PBEsol (partly with r2SCAN force constants) + T-matrix and Boltzmann transport gives a tungsten substitutional on indium in As1 In1 (charge +1, 2 unpaired electrons, no free-carrier scattering, 1e20 defects/cm³) (remark: the same calculation in r2SCAN missed its lab check on dopants that give free carriers; the defect's scattering is probably a little low; leaves out scattering by the defect's spin or reorientation; the host's gap nearly or wholly closes in this functional) a mean phonon-defect scattering rate from the force-constant change alone (0.5 THz) of 0.060 ns⁻¹, a mean phonon-defect scattering rate from the force-constant change alone (1 THz) of 4.7 ns⁻¹, a mean phonon-defect scattering rate from the force-constant change alone (1.5 THz) of 42 ns⁻¹ and a mean phonon-defect scattering rate from the force-constant change alone (2 THz) of 54 ns⁻¹.
ωB97X-D3(BJ) predicts that the transition state of the gas-phase ligand exchange Sb(N(CH3)2)3 + Zn(C2H5)2 → Sb(N(CH3)2)2(C2H5) + Zn(N(CH3)2)(C2H5) (singlet path) has a Sb-N distance (breaking bond) of 2.49 Å, a Sb-N Mayer bond order (breaking bond) of 0.38, a Zn-C distance (breaking bond) of 2.95 Å, a Zn-C Mayer bond order (breaking bond) of 0.08, a Sb-C distance (forming bond) of 2.24 Å and a Sb-C Mayer bond order (forming bond) of 0.89.
r2SCAN+rVV10 predicts that an N atom (bonded to 2 C and Al) of intact adsorbed Al(NMe2)3 on CoSi$_2$(111) without adsorbates, its outer trilayer consisting of one Co plane between two Si planes (coverage 0.91 per nm²) has a bond length N-C of 1.44 Å, a bond length N-Al of 1.81 Å and a height above the adsorbate-free surface's top heavy atom of 3.3 Å.
ωB97X-D3(BJ) predicts that the product complex of the gas-phase ligand exchange GaH2(CH3) + AlH3 → GaH3 + AlH2(CH3) (singlet) has a Al-C distance (bond that the reaction forms) of 1.94 Å and a Al-C Mayer bond order (bond that the reaction forms) of 1.10.
LC-ωPBE-D3(BJ)/SMD//B3LYP-D4 predicts that the aqueous cleavage of the Si-Si bond of SiF3-Si(GeH3)3 (a cluster model of SiGe) by OH⁻ (3 further explicit waters, etchant at 1 mol/L, an alternative to the lowest path found, associative path) (remark: this method missed its lab check) has a Gibbs energy barrier at 25 °C (largest rise from the reactants or any minimum reached first) of 67.4 kJ/mol.
r2SCAN predicts that nitrogen diffusing interstitially in zircon-type ZrSiO$_4$ (path: the lowest for long-range travel, charge +3) (remark: not checked against measurements) has a migration barrier at a hydrostatic volume change of -1.5% of 2.527 eV, a migration barrier at a hydrostatic volume change of +1.5% of 2.442 eV, a migration barrier at -2% biaxial strain in the (001) plane of 2.450 eV, a migration barrier at +2% biaxial strain in the (001) plane of 2.526 eV, a migration barrier at -1% strain under uniaxial stress along [100] in the most favourable orientation of 2.440 eV and a migration barrier at +1% strain under uniaxial stress along [100] in the most favourable orientation of 2.456 eV.
r2SCAN predicts that brittle cleavage along a (0001) sheet of Co solutes occupying Ru lattice sites in Ru (space group P6$_3$/mmc, hexagonal) (15.79 Co per nm² or 1 per primitive cell of the plane, neutral cell, cut between atomic planes 2.13 Å apart) has a largest atomic magnetic moment (rigidly separated, far apart) of 2.05 μB.
ωB97M-V/SMD//B3LYP-D4 predicts that the antimony-doped silicon cluster model SiF$_3$–SbH$_2$ undergoing Si–Sb bond cleavage by HF$_2$⁻ (aq) (3 further explicit waters, etchant at 1 mol/L, associative path) (remark: this method missed its lab check) has a Gibbs energy barrier at 25 °C (largest rise from the reactants or any minimum reached first) of 25.4 kJ/mol, a log10 of the Eyring rate per bond in s⁻¹ (25 °C, 1 mol/L of etchant) of 8.3 and a log10 of the second-order Eyring rate constant per bond in L mol⁻¹ s⁻¹ (25 °C, dilute limit) of 8.3.
LDA on r2SCAN+rVV10 geometries predicts that a free-standing (001) film of 6 cation layers cut from antipolar orthorhombic (Pbca) Hf0.5Zr0.5O2 (indexed on a 10.0 × 5.2 × 5.1 Å cell, Hf and Zr in alternate planes, bare, doped with 2 N for O and 1 O vacancy per 53 Å² cell, dopants in the outermost cation layer) (remark: not checked against measurements; includes a lasting rearrangement of the host) has a solution energy (taking up NH3 and giving off H2O) of 2.447 eV per N and a change on doping in the vacuum-level step (face near the dopants minus far face) of 0.28 eV.
CCSD(T)//ωB97X-D3(BJ) predicts that the gas-phase dissociative ionization e⁻ + AlCl2(OtBu) → AlCl(OtBu)⁺ (rearranged) + Cl + 2 e⁻ (remark: not checked against measurements) has a thermochemical threshold energy at 0 K of 12.04 eV.
optB88-vdW on rev-vdW-DF2 geometries gives an ordered monolayer of the phosphonic acid C18H39O3P (R-PO(OH)2 → RPO3* + H2, R = octadecyl) on bare Pt(111) (3.75 molecules per nm², 1 per cell) (remark: not checked against measurements) a reaction energy per molecule (from the uncoated surface and the gas, negative if favourable) of -1.92 eV.
HSE06//r2SCAN+rVV10 predicts that H-terminated 4H-SiC(000$\bar{1}$) (one H per top C) with 1.0 H per nm² replaced by Cl (0.98 nm² cell) (remark: on the hexagonally stacked one of this polytype's two terraces; r2SCAN+rVV10 missed its lab check on level shifts) has a shift of the vacuum level from the unmodified surface (against the potential deep in the slab) of 0.47 eV.
DD-RSH-CAM predicts that an yttrium substitutional on aluminum in ordered Ga$_{0.25}$Al$_{0.75}$P (space group P$\bar{4}$3m, cubic) (an ordered alloy) has an only stable charge of 0.00 e.
PBEsol gives the band of the bend of CH bonded to two C and two Ta (mixed with the C-C stretch of CH bonded to two C and two Ta; the 3rd highest in wavenumber of 9 such; one mode per cell) at the reacting site after the step RuCp2 → Ru(C5H5)* + C5H5* on adsorbate-free Ta(110) (1.2 nm² cell) (remark: such values missed their lab check in r2SCAN+rVV10; the product may have lower forms) a harmonic wavenumber of 1128 cm-1.
PBE0-D3(BJ)/SMD//B3LYP-D4 predicts that aqueous HF$_2$⁻ attack on the In-O bond joining In(OH)$_2$(H$_2$O) and OGa(OH)$_2$(H$_2$O) in a cluster model of an In/Ga/Zn/Sn oxide like IGZO or ITO (3 further explicit waters, etchant at 1 mol/L, a path on which the metal first binds the new group) (remark: this method missed its lab check; includes the metal's uptake of water; the metal may hold too few waters; forms with a further bridge, which can be much lower, were left out) has a Gibbs energy of the second transition state relative to the separated reactants (In-F forms, 25 °C) of -22.1 kJ/mol.
transition-state theory with Eckart tunneling on ωB97M-V//ωB97X-D3(BJ) predicts that the gas-phase ligand exchange NbH3Cp2 + Al(CH3)3 → NbH3(CH3)Cp + Al(CH3)2Cp (remark: not checked against measurements; one step's saddle wasn't found in DFT) has a log10 of the rate constant in cm³ molecule⁻¹ s⁻¹ (100 °C, high-pressure limit) of -37.5, a log10 of the rate constant in cm³ molecule⁻¹ s⁻¹ (200 °C, high-pressure limit) of -32.6, a log10 of the rate constant in cm³ molecule⁻¹ s⁻¹ (300 °C, high-pressure limit) of -29.5 and a log10 of the rate constant in cm³ molecule⁻¹ s⁻¹ (400 °C, high-pressure limit) of -27.3.